Calculated properties

| Crystal | Symmetry | System | Functional | Remark | Result |
|---|---|---|---|---|---|
| Ga-Zn-O in the amorphous phase (Ga:Zn at. ratio 1:2) | - | O atom (bonded to 1 Ga and 2 Zn at 1.81 to 1.97 Å), melt-quench model no. 1, without defects | DFT (r2SCAN) | such values missed their lab check; a learned potential made the glass; the sign means little, as η is near 1 | ¹⁷O NMR quadrupolar coupling parameter C_Q 4.29 MHz; electric-field-gradient (EFG) asymmetry η 0.99 |
| (2×1)-reconstructed Si(100) surface with each dimer atom capped by one H | - | Si atom (in C3H7Cl2Si; bonded to C and 2 Cl, and to Si of the surface) of the adsorbed product of the step Si-H* + Si(nPr)Cl3 → Si-Si(nPr)Cl2* + HCl, 0.85 nm⁻² coverage | HSE06 ΔSCF on r2SCAN+rVV10 geometries | its lab check passed, but had no case like this; the product may have lower forms | Si 2p3/2 binding energy (referenced to the vacuum level of the adsorbate-free surface, calibrated to one measured line) 106.24 eV; Si 2p3/2 core-level shift with respect to the substrate line 2.33 eV |
| polar orthorhombic Hf0.5Zr0.5O2 (space group Pca2_1) with 3.12% of the cations replaced by Ga and 3.12% by Ta | - | cell relaxed to zero stress, single Hf15Zr15GaTaO64 SQS, all units switched together via the tetragonal structure | DFT (PBEsol) | the same calculation in r2SCAN+rVV10 missed its lab check; real films switch at far lower fields | forward intrinsic coercive field (maximum-slope estimate from the switching path) 12.0 MV/cm; theoretical intrinsic coercivity from the steepest slope of the polarization-reversal path, backward 11.5 MV/cm |
| magnesium- and tantalum-codoped wurtzite AlN, with 16.7% and 8.33% of cation sites occupied, respectively | - | (0001) film, -2% biaxial strain, one Al36Mg8Ta4N48 SQS, single-domain | DFT (r2SCAN) | not checked against measurements | piezoelectric stress constant e33 1.29 C m⁻²; piezoelectric stress constant e31 -0.65 C m⁻²; piezoelectric stress constant e15 -0.40 C m⁻²; thin-film piezoelectric stress constant e31,f (clamped) -1.08 C m⁻² |
| GaAs | F-43m | antiphase boundary on (112), after sliding sideways from the ideal structure, mean of two inequivalent boundaries | LDA on r2SCAN geometries | not checked against measurements; the two boundaries charge each other, so it depends on their spacing | fault energy per unit area 608 mJ/m² |
| gaseous CF3CFICF2 | - | - | ωB97M-V//ωB97X-D3(BJ) | not checked against measurements | EA (adiabatic, anion made up of loosely associated fragments) 3.60 eV |
| tetragonal BaNi2P4 | I4/mmm, tetragonal | r²SCAN geometry | r2SCAN + SOC + Boltzmann transport with a constant mean free path | the same calculation in r2SCAN missed its lab check | apparent Hall density at T = 295 K based on the magnitude of the average R_H 1.27 ×10²² cm⁻³; Hall-effect mobility at 295 K per nm of carrier mean free path 2.57 cm² V⁻¹ s⁻¹ |
| 180° wall with an (110) wall plane in the polar o-phase (Pca2_1) of Hf0.5Zr0.5O2 | - | with the tetragonal pattern kept and the polar layers shifted by half a cell, cations ordered in planes that alternate along a | HSE06 on r2SCAN+rVV10 geometries | not checked against measurements | theoretical energy gap (of a single domain, on the supercell's k-mesh) 5.75 eV; theoretical energy gap (with the walls, on the supercell's k-mesh) 5.75 eV; ΔE_VBM relative to a single domain 0.04 eV; conduction band minimum relative to that of a single domain 0.04 eV |
| amorphous Si3N4 with 4.3 NH2 and 4.3 NH per nm² | - | reaction Ru(tmm)(CO)3 → Ru(tmm)(CO)2* + CO (Ru(tmm)(CO)3 = tricarbonyl(trimethylenemethane)ruthenium) at a full inhibitor layer of butanal (bound by butanal → C4H8O*; 0.9 per nm²), 1.16 nm² cell | r2SCAN+rVV10 | an unconfirmed saddle; one patch of a glass that a learned potential made; the slab has a lower form | q_Bader of the reacting N atom at the transition state -1.59 e; q_Bader of the reacting Ru atom at the transition state 0.85 e; q_Bader of the reacting C atom at the transition state 1.09 e |
| orthorhombic ScCuSi | Pnma, orthorhombic | short axis b, intermediate axis a, long axis c | DFT (r2SCAN) | - | lattice parameter a 6.551 Å; cell parameter along the b axis 3.976 Å; unit cell dimension c 7.155 Å |
| bare Mo(110) | - | reaction [C5H13O2Si]* + Ru(EtCp)2 → EtCp* + [C5H13O2Si]Ru(EtCp)* (Ru(EtCp)2 = bis(ethylcyclopentadienyl)ruthenium) at a full inhibitor layer of trimethoxy(propyl)silane (bound by Si(nPr)(OMe)3 → SiC5H13O2* + CH2O* + ½ H2; 2.0 per nm²), 1.54 nm² cell, gas at 10 Pa | transition-state theory on rev-vdW-DF2//r2SCAN+rVV10 | not checked against measurements; from a constrained structure, not a true saddle; with estimated vibrations | log10 of the rate constant from the adsorbed state in s⁻¹ at 250 °C -24.3 |
| Mo substituting for S in free-standing monolayer 2H-WS2 | - | - | r2SCAN+rVV10 | such values missed their lab check | (0/1+) level relative to the valence band maximum 0.31 eV; (0/1+) level's depth below the conduction band minimum 1.67 eV; defect level ε(+1/0) with respect to the vacuum level -5.64 eV; (1−/0) level relative to the valence band maximum 1.52 eV; (1−/0) level's depth below the conduction band minimum 0.45 eV; defect level ε(0/-1) with respect to the vacuum level -4.43 eV |
| Cl adlayer on the mixed Al/Ir-terminated IrAl(110) surface | - | simulation cell of 1.02 nm² in the surface plane | optB88-vdW//rev-vdW-DF2 | not checked against measurements | average formation energy per adsorbate with respect to Cl2 gas, 1.0 adsorbates/nm² -1.89 eV; average formation energy per adsorbate with respect to Cl2 gas, 2.9 adsorbates/nm² -1.95 eV; average formation energy per adsorbate with respect to Cl2 gas, 4.9 adsorbates/nm² -1.96 eV; average formation energy per adsorbate with respect to Cl2 gas, 5.9 adsorbates/nm² -1.97 eV; average formation energy per adsorbate with respect to Cl2 gas, 6.8 adsorbates/nm² -1.94 eV; average formation energy per adsorbate with respect to Cl2 gas, 7.8 adsorbates/nm² -1.92 eV |
| third transition state in the aqueous cleavage of the Ta-O bond of TaO(OH)2-OTaO(OH)2 (a cluster model of Ta2O5) by NH2OH (by its O) | - | 3 further explicit waters, etchant at 1 mol/L, a path on which the metal first binds the new group; at this point: Ta-O breaks | ωB97M-V/SMD//B3LYP-D4 | - | Wiberg index of the scissile Ta–O bond to the leaving group 0.04; central Ta atomic charge (IAO) 1.93 e; IAO charge on the leaving O -0.83 e |
| Ta | Im-3m | step along [1-11] on the (110) surface, unreconstructed, one layer high, from the vicinal (4 3 -1) surface with terraces 9.4 Å wide | RPBE on rescaled PBEsol geometries | such dipoles came out smaller than the few measured ones | electric dipole moment of one repeat length of step (positive for work function change ΔΦ < 0) 0.358 D |
| electron-induced dipolar dissociation of gaseous PtBr4 into Br⁻ and PtBr3⁺ | - | - | PBE0-D3(BJ)//ωB97X-D3(BJ) | not checked against measurements; a ground state's spin is unsure | thermochemical threshold at 0 K 8.06 eV |
| amorphous SiCN:H dielectric whose H atomic fraction is 39% (represented by Si36N22C28H54) | - | reaction Si-N + HF → Si-F + H-N of one molecule with one Si-N bond, at one 1.77 Å bond picked for a low transition state, with the attacked Si bonded to 1 H and 3 N, and the leaving N to 1 H and 2 Si at angles of 114° and 126° to the bond | r2SCAN+rVV10 | the glass is a bond-switching model | theoretical Γ-point band gap of the cell before the molecule is introduced 4.08 eV; theoretical zone-center band gap of the supercell with the intact molecule next to the reaction site 4.12 eV; theoretical zone-center band gap of the reacted supercell 4.11 eV |
| amorphous In-Zn oxide (In:Zn = 1:1) | - | H atom (neighbours Zn at 1.69 Å (which has 3 O), In at 1.84 Å (5 O); nearest O at 2.45 and 2.54 Å) at interstitial H (charge -1; as H on metal; nearest metals Zn at 1.7 Å, In at 1.8 Å, Zn at 2.5 Å, In at 2.8 Å and Zn at 3.3 Å) | LAK on r2SCAN geometries | such values missed their lab check, which had only other elements; a learned potential made the glass; usually not the lowest form at this charge | nuclear quadrupole coupling constant C_Q of ²H 0.082 MHz; electric-field-gradient (EFG) asymmetry η 0.06 |
| amorphous InGaZnO4 of low density (4.75 g/cm³) | - | O atom (bonded to 2 In and 1 Ga at 1.88 to 2.11 Å), defect-free, quenched sample 7 | r2SCAN with semicore states | such values missed their lab check; a learned potential made the glass | ¹⁷O NMR quadrupolar coupling parameter C_Q 5.31 MHz |
| interstitial hydrogen close to the interface of m-HfO2(001) with amorphous SiO2 | - | z = 3.4 Å into a-SiO2 (z = 0 at interface 2), nearest bonded atoms 1 O at q = +1 and 1 Si at q = -1 | hybrid DFT (HSE06) | one site in one model; its depth differs with its charge | integrated spin density in charge state +1 0.00 μ_B; nearest-neighbor distance of the H atom, to O, charge state +1 0.977 Å; partial charge of the hydrogen atom from intrinsic atomic orbitals, charge state +1 0.40 e |
| gas-phase cleavage of ScCl3(NH3)⁺ into ScCl3 and NH3 with charge retention on NH3 | - | - | ωB97M-V//ωB97X-D3(BJ) | not checked against measurements | energy change on dissociation at 0 K 1.48 eV |
| the gas-phase reaction SiH3Br → SiH3 + Br | - | - | ωB97M(2)//PBE0-D3(BJ) | not checked against measurements | molar reaction enthalpy at 298 K 386.4 kJ/mol |
| aqueous conversion of [Ga(H3SiO4)(OH)(H2O)4]⁺ (octahedral, singlet, ligand bound by 1 O, protonated at O ×3) to [Ga(H3SiO4)(OH)(H2O)3]⁺ (trigonal bipyramidal, singlet, ligand bound by 1 O, protonated at O ×3) | - | balanced by liquid water; ligand, in any protonation state: silicate | ωB97M-V/SMD//B3LYP-D4 with no outer waters | not checked against measurements | standard free energy change ΔG° at 25 °C 7.3 kJ/mol |
| isolated neutral Rh–Sb atom pair | - | pair energy minus the sum of the isolated-atom energies, lowest state found | scalar-relativistic ωB97M-V | not checked against measurements | interatomic potential at 0.35 Å 8785.9 eV; interatomic potential at 0.4 Å 6055.7 eV; interatomic potential at 0.45 Å 4371.8 eV; interatomic potential at 0.5 Å 3254.5 eV; interatomic potential at 0.6 Å 1857.3 eV; interatomic potential at 0.7 Å 1065.1 eV |